Relaxed structures from a DFT study of Si on Ga's site at the As core of the perfect 60° dislocation in GaAs (F-43m)

They can include metastable forms and reference structures, such as a clean host or a free molecule. Learned potentials proposed many of the starting structures, and made any amorphous part.

The defect in the dipole's cell (As288Ga287Si, net moment 1 μB), relaxed in r2SCAN:
576
Lattice="18.9511 -19.7375 -0.8986 22.6495 19.7375 0.508 0 0 16.0337" pbc="T T T"
As 24.82 -0.432 -0.227
As 23.013 -3.707 0.011
Ga 18.322 -2.874 -0.01
Ga 25.321 -2.869 0.012
Ga 23.181 -6.17 0.141
As 16.076 -3.749 0.076
As 20.644 -16.856 0.208
Ga 23.02 -16.021 0.208
As 23.187 -13.556 0.236
As 25.606 -10.275 0.231
Ga 20.927 -9.45 0.222
As 20.873 -6.989 0.163
As 27.958 -6.921 0.207
Ga 16.267 -6.191 0.218
As 30.341 -3.437 0.184
Ga 16.122 -16.035 0.267
As 16.276 -13.579 0.327
Ga 25.551 -12.764 0.254
Ga 18.578 -12.739 0.265
As 18.623 -10.282 0.267
Ga 27.953 -9.438 0.273
Ga 30.302 -5.989 0.278
Ga 14.062 -9.473 0.378
As 14.005 -7.041 0.379
Ga 11.624 -2.998 0.415
As 11.144 -0.628 0.389
As 11.784 -10.292 0.51
Ga 32.88 -2.738 0.495
Ga 9.469 -6.375 0.623
As 7.16 -7.051 0.725
As 9.469 -3.991 0.745
As 40.433 -0.433 0.661
As 33.514 -0.317 0.727
Ga 35.92 0.442 0.684
As 36.464 2.867 0.835
Ga 5.184 -2.851 0.869
Ga 1.2 0.446 1.046
Ga 32.135 3.965 1.009
Ga 34.443 7.037 0.96
As 5.71 -0.435 1.073
Ga 8.124 0.342 1.076
As 8.82 2.747 1.141
As 32.13 6.356 1.062
As 29.899 3.112 1.157
Ga 27.561 7.076 1.248
Ga 29.812 10.277 1.165
Ga 11.358 3.459 1.28
As 11.316 6.006 1.256
Ga 13.653 6.928 1.335
As 13.659 9.447 1.279
As 27.521 9.497 1.261
Ga 25.335 13.593 1.34
Ga 25.449 3.741 1.414
As 18.409 6.155 1.413
As 25.314 6.188 1.356
Ga 20.716 6.985 1.407
As 20.673 9.446 1.379
Ga 16.005 10.274 1.352
Ga 22.977 10.283 1.353
As 23.033 12.741 1.38
As 16.067 12.76 1.356
Ga 18.427 13.558 1.398
As 25.516 16.044 1.414
As 16.258 2.842 1.474
As 23.212 2.861 1.508
Ga 18.562 3.692 1.499
As 18.628 16.022 1.457
Ga 21 16.867 1.466
As 14.452 -0.53 1.561
Ga 16.683 0.399 1.678
Ga 23.62 0.421 1.735
As 21.362 -0.438 1.754
As 28.273 -0.358 1.775
As 19.505 -3.712 2.019
Ga 21.787 -2.88 1.982
Ga 30.277 0.891 2.043
As 26.603 -3.656 2.06
Ga 14.933 -2.917 2.074
Ga 28.952 -2.768 2.121
Ga 19.534 -16.02 2.221
Ga 22.037 -12.731 2.241
As 22.091 -10.266 2.229
Ga 24.423 -9.452 2.226
As 17.415 -7.008 2.225
As 24.388 -6.977 2.161
Ga 19.695 -6.167 2.157
Ga 26.716 -6.135 2.187
As 17.201 -16.88 2.258
As 19.708 -13.561 2.262
Ga 15.176 -12.724 2.342
As 29.12 -10.317 2.296
Ga 17.48 -9.456 2.274
As 31.479 -6.886 2.312
As 15.193 -10.285 2.369
Ga 12.865 -6.262 2.409
As 12.752 -3.848 2.383
Ga 10.636 -9.526 2.537
Ga 33.857 -6.12 2.456
As 34.022 -3.638 2.505
As 10.613 -7.126 2.594
Ga 36.457 -2.863 2.569
As 36.981 -0.432 2.677
Ga 39.357 0.422 2.675
Ga 6.072 -6.206 2.754
Ga 8.457 -3.086 2.795
Ga 32.572 0.723 2.772
As 6.16 -3.774 2.852
Ga 35.461 3.784 2.859
As 35.539 6.209 2.942
As 2.274 -0.411 3.044
As 33.17 3.082 2.98
As 9.047 -0.722 3.097
Ga 4.647 0.442 3.077
As 5.203 2.867 3.106
Ga 7.648 3.624 3.14
Ga 30.993 7.112 3.09
As 30.963 9.515 3.146
Ga 28.763 3.903 3.177
As 7.759 6.114 3.164
As 28.715 6.313 3.235
Ga 10.138 6.895 3.239
As 12.672 2.714 3.32
As 24.114 9.457 3.349
Ga 12.49 10.323 3.264
Ga 26.393 10.307 3.281
As 26.426 12.744 3.328
Ga 13.147 0.25 3.438
As 26.598 2.912 3.424
Ga 14.992 3.644 3.434
As 14.881 6.126 3.362
As 21.884 6.16 3.416
Ga 17.21 6.97 3.403
Ga 24.163 7.007 3.364
As 17.183 9.445 3.365
Ga 19.512 10.265 3.383
As 19.576 12.731 3.399
Ga 21.904 13.567 3.394
Ga 24.44 16.893 3.436
As 19.769 2.86 3.527
Ga 22.044 3.704 3.497
As 22.106 16.025 3.458
As 17.899 -0.441 3.727
Ga 20.161 0.415 3.718
Ga 27.044 0.494 3.728
As 24.819 -0.432 3.781
As 23.006 -3.707 4.018
Ga 18.333 -2.874 4.008
Ga 25.316 -2.87 4.02
Ga 23.178 -6.169 4.149
As 16.095 -3.748 4.096
As 20.644 -16.857 4.216
Ga 23.021 -16.023 4.214
As 23.188 -13.558 4.244
As 25.606 -10.276 4.24
Ga 20.924 -9.449 4.229
As 20.869 -6.988 4.17
As 27.958 -6.922 4.215
Ga 16.265 -6.189 4.231
As 30.341 -3.437 4.192
Ga 16.121 -16.03 4.273
As 16.273 -13.573 4.332
Ga 25.552 -12.766 4.263
Ga 18.577 -12.736 4.273
As 18.619 -10.28 4.273
Ga 27.953 -9.439 4.282
Ga 30.302 -5.989 4.286
Ga 14.064 -9.477 4.392
As 14.008 -7.051 4.396
Ga 11.643 -3.012 4.421
As 11.139 -0.641 4.393
As 11.784 -10.291 4.516
Ga 32.88 -2.738 4.503
Ga 9.47 -6.374 4.624
As 7.16 -7.052 4.731
As 9.475 -3.991 4.745
As 40.434 -0.434 4.67
As 33.514 -0.317 4.735
Ga 35.92 0.442 4.691
As 36.464 2.868 4.842
Ga 5.167 -2.853 4.882
Ga 32.135 3.964 5.017
Ga 34.442 7.038 4.967
As 5.708 -0.438 5.082
Ga 8.126 0.339 5.076
Ga 1.201 0.444 5.056
As 8.82 2.745 5.148
As 32.129 6.355 5.07
As 29.899 3.111 5.165
Ga 29.811 10.277 5.172
Ga 11.355 3.458 5.283
As 11.316 6.005 5.264
Ga 13.653 6.927 5.343
Ga 27.561 7.075 5.256
As 13.659 9.446 5.288
As 27.52 9.496 5.269
Ga 25.331 13.591 5.349
Ga 25.448 3.74 5.423
As 18.407 6.153 5.421
As 25.313 6.186 5.364
Ga 20.714 6.983 5.416
As 20.671 9.444 5.387
Ga 16.005 10.273 5.361
Ga 22.975 10.282 5.361
As 23.029 12.739 5.389
As 16.068 12.76 5.364
Ga 18.428 13.558 5.406
As 25.505 16.042 5.428
As 16.255 2.839 5.48
As 23.211 2.86 5.517
Ga 18.559 3.689 5.506
As 18.63 16.022 5.466
Ga 21.003 16.866 5.474
As 14.446 -0.538 5.56
Ga 16.677 0.394 5.683
Ga 23.618 0.42 5.744
As 21.36 -0.439 5.762
As 28.273 -0.358 5.783
As 19.508 -3.713 6.037
Ga 21.789 -2.88 5.996
As 26.603 -3.656 6.066
Ga 14.93 -2.92 6.084
Ga 28.952 -2.768 6.128
Ga 30.277 0.89 6.051
Ga 19.533 -16.02 6.228
Ga 22.036 -12.731 6.248
As 22.09 -10.266 6.235
Ga 24.422 -9.452 6.233
As 17.416 -7.009 6.236
As 24.387 -6.977 6.168
Ga 19.696 -6.167 6.167
Ga 26.716 -6.135 6.194
As 17.2 -16.879 6.263
As 19.707 -13.561 6.268
As 29.12 -10.321 6.306
Ga 17.48 -9.456 6.284
As 31.478 -6.888 6.321
Ga 15.177 -12.727 6.353
As 15.195 -10.289 6.382
Ga 12.864 -6.262 6.419
As 12.748 -3.848 6.416
Ga 10.636 -9.529 6.543
Ga 33.857 -6.121 6.464
As 34.022 -3.639 6.513
As 10.613 -7.129 6.598
Ga 36.457 -2.863 6.576
As 36.98 -0.432 6.685
Ga 39.356 0.423 6.682
Ga 6.071 -6.208 6.758
Ga 8.457 -3.093 6.784
Ga 32.572 0.722 6.78
As 6.159 -3.776 6.859
Ga 35.461 3.783 6.867
As 35.539 6.207 6.949
As 33.17 3.081 6.989
As 9.049 -0.729 7.099
As 2.275 -0.412 7.055
Ga 4.649 0.44 7.085
As 5.201 2.865 7.115
Ga 7.646 3.619 7.147
Ga 30.993 7.11 7.098
Ga 28.763 3.903 7.185
As 7.759 6.109 7.173
As 28.715 6.312 7.243
Ga 10.139 6.888 7.249
As 30.963 9.513 7.152
As 12.669 2.711 7.326
Ga 12.489 10.32 7.272
Ga 26.392 10.306 7.289
As 26.425 12.742 7.336
Ga 13.141 0.249 7.431
As 26.599 2.912 7.432
Ga 14.991 3.64 7.441
As 14.879 6.123 7.37
As 21.883 6.159 7.425
Ga 17.208 6.967 7.412
Ga 24.162 7.005 7.372
As 17.182 9.443 7.374
As 24.113 9.455 7.358
Ga 19.511 10.264 7.392
As 19.575 12.729 7.408
Ga 21.903 13.566 7.404
Ga 24.437 16.893 7.45
As 19.765 2.857 7.536
Ga 22.041 3.702 7.506
As 22.104 16.024 7.47
As 17.895 -0.444 7.734
Ga 20.158 0.411 7.727
Ga 27.045 0.494 7.737
As 24.82 -0.432 7.789
As 23.014 -3.708 8.026
Ga 18.324 -2.877 8.023
Ga 25.322 -2.87 8.028
As 16.079 -3.751 8.116
As 20.643 -16.856 8.224
Ga 23.019 -16.02 8.221
As 25.606 -10.275 8.247
Ga 20.927 -9.451 8.238
As 20.873 -6.99 8.177
As 27.958 -6.922 8.223
Ga 16.268 -6.192 8.243
Ga 23.181 -6.171 8.157
As 30.341 -3.437 8.2
Ga 16.121 -16.034 8.281
As 16.275 -13.579 8.34
As 23.186 -13.555 8.251
Ga 25.551 -12.765 8.269
Ga 18.578 -12.739 8.28
As 18.622 -10.283 8.281
Ga 27.953 -9.439 8.289
Ga 30.301 -5.989 8.294
Ga 14.064 -9.481 8.404
As 14.009 -7.052 8.406
Ga 11.624 -2.999 8.431
As 11.135 -0.628 8.405
As 11.785 -10.296 8.522
Ga 32.88 -2.738 8.511
Ga 9.469 -6.382 8.624
As 7.159 -7.054 8.737
As 9.468 -3.997 8.743
As 40.432 -0.433 8.677
As 33.514 -0.318 8.743
Ga 35.92 0.442 8.7
Ga 5.177 -2.855 8.893
As 36.464 2.867 8.851
Ga 32.135 3.963 9.025
Ga 34.443 7.033 8.975
As 5.71 -0.44 9.095
Ga 8.132 0.327 9.079
Ga 1.197 0.446 9.063
As 32.129 6.355 9.078
As 8.815 2.736 9.159
As 29.899 3.111 9.174
Ga 29.812 10.273 9.178
Ga 11.349 3.438 9.293
As 11.315 5.992 9.275
Ga 27.561 7.074 9.264
As 13.658 9.441 9.297
As 27.52 9.495 9.277
Ga 25.449 3.74 9.43
As 18.405 6.149 9.43
As 25.313 6.186 9.372
Ga 13.65 6.92 9.352
Ga 20.712 6.981 9.424
As 20.671 9.442 9.396
Ga 16.003 10.27 9.369
Ga 22.975 10.281 9.37
As 23.03 12.738 9.399
As 16.066 12.758 9.373
Ga 18.426 13.557 9.415
Ga 25.332 13.59 9.358
As 25.511 16.042 9.439
As 16.251 2.831 9.489
As 23.212 2.86 9.524
Ga 18.556 3.685 9.516
As 18.627 16.021 9.474
Ga 20.999 16.867 9.483
As 14.438 -0.539 9.57
Ga 16.676 0.387 9.691
As 21.363 -0.44 9.769
As 28.273 -0.358 9.792
Ga 23.62 0.42 9.751
As 19.519 -3.716 10.039
Ga 21.797 -2.88 10.001
As 26.604 -3.656 10.076
Ga 14.933 -2.906 10.114
Ga 28.953 -2.768 10.137
Ga 30.277 0.89 10.06
Ga 19.533 -16.02 10.237
As 22.092 -10.266 10.244
Ga 24.423 -9.452 10.241
As 17.423 -7.015 10.242
As 24.389 -6.977 10.177
Ga 19.702 -6.17 10.175
Ga 26.717 -6.135 10.202
As 17.2 -16.88 10.273
As 19.708 -13.561 10.277
Ga 22.037 -12.731 10.257
As 29.119 -10.32 10.313
Ga 17.485 -9.462 10.291
As 31.478 -6.888 10.328
Ga 15.179 -12.734 10.359
As 15.2 -10.298 10.387
Ga 12.866 -6.307 10.44
As 12.726 -3.872 10.444
Ga 10.637 -9.547 10.549
Ga 33.856 -6.121 10.472
As 34.021 -3.639 10.521
As 10.61 -7.145 10.598
Ga 36.455 -2.863 10.585
As 36.98 -0.432 10.694
Ga 39.355 0.422 10.691
Ga 6.073 -6.214 10.765
Ga 8.46 -3.098 10.777
Ga 32.572 0.722 10.789
As 6.165 -3.782 10.876
Ga 35.461 3.782 10.876
As 33.17 3.08 10.997
As 35.539 6.207 10.958
As 9.05 -0.746 11.123
As 2.271 -0.41 11.062
Ga 4.643 0.447 11.089
As 5.199 2.87 11.122
Ga 30.992 7.107 11.107
Ga 7.644 3.623 11.155
Ga 28.763 3.902 11.194
As 7.757 6.112 11.18
As 30.961 9.511 11.161
As 12.653 2.677 11.349
As 28.714 6.312 11.252
Ga 10.137 6.89 11.254
Ga 12.489 10.32 11.28
Ga 26.394 10.306 11.297
As 26.426 12.742 11.345
As 26.598 2.912 11.44
As 14.873 6.108 11.379
As 21.884 6.16 11.433
Ga 17.203 6.959 11.42
Ga 24.164 7.006 11.381
As 17.179 9.437 11.382
As 24.115 9.456 11.367
Ga 19.508 10.261 11.4
As 19.574 12.727 11.416
Ga 21.902 13.565 11.412
Ga 13.18 0.224 11.483
As 19.769 2.859 11.543
Ga 14.984 3.62 11.454
Ga 22.044 3.704 11.514
As 22.102 16.024 11.477
Ga 24.435 16.894 11.456
As 17.901 -0.443 11.741
Ga 20.164 0.414 11.733
Ga 27.045 0.494 11.745
As 24.82 -0.432 11.798
As 23.014 -3.708 12.036
Ga 18.347 -2.874 12.022
Ga 25.322 -2.87 12.037
As 16.109 -3.757 12.109
As 20.643 -16.856 12.233
Ga 23.019 -16.02 12.232
Ga 20.928 -9.451 12.247
As 20.874 -6.991 12.187
As 27.958 -6.922 12.231
Ga 16.277 -6.2 12.247
Ga 23.183 -6.17 12.166
As 30.341 -3.437 12.209
Ga 16.122 -16.035 12.291
As 23.187 -13.555 12.261
Ga 25.551 -12.765 12.279
Ga 18.578 -12.74 12.29
As 18.623 -10.284 12.291
As 25.606 -10.275 12.256
Ga 27.953 -9.439 12.298
Ga 30.301 -5.989 12.302
As 16.275 -13.579 12.35
Ga 14.071 -9.501 12.41
As 14.024 -7.074 12.414
Si 11.63 -3.092 12.416
As 11.171 -0.777 12.4
As 11.785 -10.297 12.534
Ga 32.88 -2.739 12.52
Ga 9.495 -6.403 12.634
As 7.172 -7.038 12.746
As 9.502 -3.992 12.745
As 40.432 -0.433 12.686
Ga 35.919 0.442 12.708
As 33.513 -0.317 12.752
Ga 5.171 -2.847 12.899
As 36.464 2.867 12.86
Ga 32.135 3.963 13.034
Ga 34.442 7.032 12.985
As 5.708 -0.43 13.094
Ga 8.122 0.338 13.097
Ga 1.197 0.447 13.072
As 32.129 6.354 13.087
As 8.814 2.744 13.165
As 29.899 3.111 13.183
Ga 29.821 10.284 13.189
Ga 11.353 3.457 13.311
As 11.314 6.002 13.281
Ga 27.565 7.08 13.273
As 13.658 9.442 13.304
As 27.528 9.503 13.286
Ga 25.451 3.743 13.439
As 18.408 6.153 13.438
As 25.317 6.19 13.381
Ga 13.653 6.923 13.359
Ga 20.714 6.983 13.432
As 20.672 9.444 13.404
Ga 16.003 10.271 13.377
Ga 22.976 10.283 13.378
As 23.031 12.74 13.406
As 16.066 12.758 13.381
Ga 18.426 13.557 13.423
Ga 25.333 13.593 13.366
As 25.509 16.046 13.445
As 16.258 2.838 13.499
As 23.214 2.862 13.533
Ga 18.563 3.69 13.523
As 18.627 16.021 13.482
Ga 20.999 16.867 13.492
As 14.458 -0.527 13.596
Ga 16.696 0.398 13.702
As 21.364 -0.438 13.778
As 28.273 -0.358 13.801
Ga 23.621 0.422 13.76
As 19.517 -3.714 14.05
Ga 21.796 -2.878 14.012
As 26.604 -3.656 14.085
Ga 14.941 -2.911 14.075
Ga 28.953 -2.768 14.146
Ga 30.276 0.89 14.069
Ga 19.534 -16.02 14.247
As 24.389 -6.977 14.186
Ga 19.702 -6.169 14.183
Ga 26.717 -6.135 14.211
As 17.2 -16.88 14.282
As 19.708 -13.561 14.287
Ga 22.037 -12.731 14.266
As 22.092 -10.266 14.254
As 29.119 -10.318 14.321
Ga 17.484 -9.461 14.3
Ga 24.423 -9.452 14.25
As 17.423 -7.013 14.253
As 31.478 -6.888 14.337
Ga 15.18 -12.734 14.371
As 15.2 -10.297 14.402
Ga 12.86 -6.284 14.413
As 12.731 -3.837 14.369
Ga 33.856 -6.121 14.48
As 34.021 -3.639 14.53
Ga 10.639 -9.537 14.562
As 10.611 -7.133 14.625
Ga 36.456 -2.863 14.594
As 36.98 -0.432 14.702
Ga 39.356 0.422 14.7
Ga 6.08 -6.205 14.778
Ga 8.479 -3.064 14.829
Ga 32.572 0.722 14.798
As 6.182 -3.771 14.864
Ga 35.461 3.782 14.885
As 33.17 3.081 15.006
As 35.539 6.207 14.968
As 9.057 -0.704 15.124
As 2.275 -0.41 15.069
Ga 4.648 0.446 15.102
As 5.2 2.87 15.132
Ga 30.994 7.111 15.115
Ga 7.646 3.623 15.168
Ga 28.764 3.904 15.202
As 7.758 6.112 15.189
As 30.964 9.515 15.171
As 12.675 2.715 15.349
As 28.715 6.313 15.261
Ga 10.137 6.893 15.265
Ga 12.489 10.321 15.288
Ga 26.397 10.309 15.306
As 26.599 2.913 15.449
As 14.882 6.126 15.388
As 21.885 6.161 15.441
Ga 17.21 6.97 15.429
Ga 24.165 7.008 15.389
As 17.183 9.445 15.39
As 24.117 9.459 15.374
Ga 19.512 10.265 15.408
As 19.576 12.73 15.424
As 26.432 12.747 15.352
Ga 21.903 13.567 15.42
Ga 13.163 0.255 15.484
Ga 14.997 3.644 15.462
Ga 22.045 3.705 15.522
As 22.103 16.026 15.485
Ga 24.435 16.895 15.465
As 19.769 2.86 15.552
Ga 20.164 0.414 15.743
As 17.901 -0.439 15.754
Ga 27.045 0.495 15.754
